{"compound": "triclinic GaKS₃SeSn", "space_group": "P1", "method": "HSEsol", "vt (polycrystal) [km s⁻¹]": 1.728, "ΘD (elastic) [K]": 188.2}
{"compound": "Au2Al2S3Se", "space_group": "C2", "method": "DFT (PBEsol)", "vt (polycrystal) [km s⁻¹]": 1.747, "ΘD (elastic) [K]": 212.1}
{"compound": "orthorhombic AgIrPt₂", "space_group": "Pmmm", "method": "DFT (r2SCAN)", "vt (polycrystal) [km s⁻¹]": 2.071, "ΘD (elastic) [K]": 278.3}
{"compound": "La4CuAu2Ge", "space_group": "Pmm2", "method": "MACE-MPA-0 (machine-learned potential)", "vt (polycrystal) [km s⁻¹]": 1.283, "ΘD (elastic) [K]": 142.8}